Computed values

F-transfer step from adsorbed PtF4 to the Pt(111) surface, PtF4* → PtF3* + F* by RPBE//rev-vdW-DF2 (remark: this method puts whole depositions too far uphill) => reaction energy (each species adsorbed separately) -0.09 eV
F solute at the hcp Ru (21-31) twin boundary, taking the place of ruthenium atoms, 1.07 solute atoms per square nanometre by LAK + Landauer transport (remark: the same calculation in r2SCAN missed its lab check on pure metals' clean boundaries; may not be converged) => specific resistance added to the clean boundary's 0.075 fΩ m², specific resistance 0.853 fΩ m², mean electron reflection probability 56.5 %, Landauer conductance per area 0.6617 ×10¹⁵ S/m²
HfZrO4 in Pc, Sr dopant on a Hf site paired with a Ti dopant on a Hf site, polar orthorhombic phase, Hf and Zr in alternate (001) planes, charge -1, spin 1/2, about C1 symmetry, nucleus: Zr with 7 O at 2.02 to 2.40 Å, 2.1 Å from the atom with the most spin by r2SCAN on HSE06 geometries (remark: this charge is never the stable one) => quadrupole coupling eQVzz/h of ⁹¹Zr 27.1 MHz, net spin on the atom (in its Voronoi cell) -0.012 electrons
Al2Sc in Fd-3m, freestanding 0.65 nm thick membrane with (111) surface orientation, made, atomic layers: 5, termination: Al on Sc (both faces), unrelaxed first interlayer spacing: 1.64 Å, temperature: 300 K, current direction: [1-21] by RPBE on rescaled r2SCAN geometries (remark: not checked against measurements; very sensitive to the Fermi level) => ballistic conductance per width 3.66 G₀/nm, ballistic conductance per cross-sectional area 0.428 ×10¹⁵ S/m², ratio to the bulk's ballistic conductance per area 0.798, ratio to the bulk's conductivity (at the same constant relaxation time) 0.705
gas-phase reaction SnHCl3 + H2 → SnH2Cl2 + HCl by transition-state theory with Eckart tunneling on ωB97M-V//ωB97X-D3(BJ) (remark: this method missed its lab check on rates) => log10 of the reaction probability per collision (100 °C, high-pressure limit) -28.8, log10 of the reaction probability per collision (200 °C, high-pressure limit) -23.4, log10 of the reaction probability per collision (300 °C, high-pressure limit) -19.8, log10 of the reaction probability per collision (400 °C, high-pressure limit) -17.2
isolated Sr atom on substrate-free 1H-WS2 single layer with two side-by-side through-thickness S divacancies by r2SCAN+rVV10 (remark: not checked against measurements) => barrier to pass through the sheet from where it lands 5.03 eV
CH2CCH2 adsorbed on Hf/N-terminated HfN(100) by rev-vdW-DF2 => zero-point energy change on adsorption 0.02 eV, net Bader charge on the adsorbate -1.18 e, work function change on adsorption (one adsorbate per 1.03 nm²) 0.57 eV, highest harmonic wavenumber of the adsorbate 2961 cm-1
O2 molecule at an interstitial site in amorphous InGaZnO with an In:Ga:Zn ratio of 2:1:2, adjacent to a void, where the charge 0 state is a triplet O2 molecule with no metal bound to either O, Fermi energy at the conduction band edge, relative to gaseous O2 by DFT-r2SCAN (remark: a learned potential made the glass; not checked against measurements, and a related check on crystals missed; without dispersion; one site in one model) => formation energy (charge -1) 0.70 eV, formation energy (charge -2) -0.06 eV
clean Mo(110), band of the rock of CH3 bonded to Mo and Si (the 2nd highest in wavenumber of 3 such; 2 modes per cell) at the reacting site before the step Cl* + SiMe3* → SiMe3Cl (earlier: SiMe3Cl dissociates at its bond to Cl), cell covering 1.1 square nanometres by rev-vdW-DF2 (remark: such values missed their lab check in r2SCAN+rVV10) => harmonic wavenumber (intensity-weighted mean) 746 cm-1
amorphous SiO2 with 4.1 OH per nm², band of the twist of CH2 bonded to C and N (mixed with the wag of CH2 bonded to C and N; the higher in wavenumber of 2 such; one mode per cell) at the reacting site before the step O-H* + (O)2Hf(NEtMe)2* → (O)3Hf(NEtMe)* + HNEtMe (earlier: Hf(NEtMe)4 binds at O-H and loses NEtMe as HNEtMe, then the grafted group loses NEtMe as HNEtMe to another O-H), 1.5 nm² cell by r2SCAN+rVV10 (remark: such values missed their lab check in r2SCAN+rVV10; one small patch, and a learned potential made the glass) => harmonic wavenumber 1333 cm-1
H elimination from adsorbed SiH4 to adsorbed SiH3 on Si-terminated RhSi(011) (MnP-type, lattice axes b < a < c) carrying 8.8 Cl/nm², 1.58 nm² of surface per periodic cell by RPBE//rev-vdW-DF2 (remark: not checked against measurements) => reaction energy (each species adsorbed separately) -0.27 eV
dissociation of adsorbed WCl into adsorbed W and Cl on the Si-terminated (112) surface of tetragonal WSi2 at an initial iodine coverage of 4.8 atoms/nm², 1.24 nm² of surface per periodic cell by r2SCAN+rVV10//rev-vdW-DF2 (remark: the same calculation in rev-vdW-DF2 missed its lab check on clean surfaces' barriers; the surface itself rearranges; the layer rearranges into a higher form than its reference, and a lower one may exist; the saddle has no imaginary mode on a rigid slab) => reverse activation barrier from the separately adsorbed products 0.34 eV